DFT results

Calculations on the reaction 5 TiCl4(g) + 13 SiH3N(CH3)2(g) → Ti5Si3(s) + 13 CH3NCH2(g) + 10 SiCl2(g) + 26 H2(g) with optB88-vdW//rev-vdW-DF2 (remark: this method missed its lab check, putting depositions too far uphill) yield a ΔE_elec of reaction of 35.65 eV, a Gibbs free energy of reaction at 200 °C and 1 bar partial pressure of each gas of 12.84 eV, a Gibbs free energy of reaction at 300 °C and 1 bar partial pressure of each gas of 8.81 eV and a Gibbs free energy of reaction at 400 °C and 1 bar partial pressure of each gas of 4.75 eV.

Calculations on gaseous CoCp(chd)⁺ (doublet, cation of: (1,3-cyclohexadiene)(cyclopentadienyl)cobalt) with ωB97X-D3(BJ) yield a Hirshfeld atomic charge of Co of 0.21 e, a Hirshfeld charge on the Cp ligand of 0.29 e, a Hirshfeld charge on the 1,3-cyclohexadiene ligand of 0.51 e, a net Hirshfeld spin population at the Co site of 0.92, a Hirshfeld spin population on the Cp ligand of 0.03 and a Hirshfeld spin population on the 1,3-cyclohexadiene ligand of 0.05.

With r2SCAN+rVV10, we obtain for adsorbed HCOOH on a bare monoclinic HfO₂ (001) surface (non-dissociative adsorption, θ = 0.95 nm⁻²) (remark: the surface is metastable, as it has a lower form; at best metastable, as a reacted form is lower in r2SCAN+rVV10; a bond of the surface opens) an adsorption energy E_ads (negative = exothermic) of -2.88 eV.

With harmonic transition-state theory on optB88-vdW//rev-vdW-DF2, we obtain for the reaction Ru(CH2CHCH2)2(cod)* + O* → Ru(CH2CHCH2)(cod)* + CH2CHCH2O* on Ru(0001) precovered with 7.5 O per nm² (1.59 nm² cell, cod: 1,5-cyclooctadiene) (remark: the same calculation in rev-vdW-DF2 missed its lab check on clean surfaces' barriers; the barrier may be too high, as the path starts above the reactants' lowest state; only an estimate, as no saddle converged; may be too fast, as any rise to the separated fragments isn't counted) a log10 of the forward rate constant in site⁻¹ s⁻¹ at 200 °C and unit coverages of -2.5, a log10 of the forward rate constant in site⁻¹ s⁻¹ at 300 °C and unit coverages of 0.2 and a log10 of the forward rate constant in site⁻¹ s⁻¹ at 400 °C and unit coverages of 2.1.